Computed values

Q: What does hybrid DFT (HSE06) give for a neutral Zn vacancy defect (site 2 of 4) in rhombohedral Zn6S5Te (R3) (24-atom cell) (remark: doubtful: a missing or small moment may come from starting with too little spin, or none)?
A: The calculated largest Eg near the Fermi energy is 2.514 eV.

Task: estimate the DFT (PBEsol) result for the (11-20) surface of CaAl2Si2-type BaMg2As2 (P-3m1) (13.4 Å film).
Answer: E_vac − E_VBM 4.09 eV